compound	system	functional	remark	¹⁷O NMR quadrupolar coupling parameter C_Q [MHz]
amorphous InGaZnO4 of low density (5.24 g/cm³)	O atom (bonded to 2 In and 2 Zn at 2.02 to 2.12 Å), defect-free, quenched sample 7	HSE06 on r2SCAN geometries	such values missed their lab check; a learned potential made the glass	1.84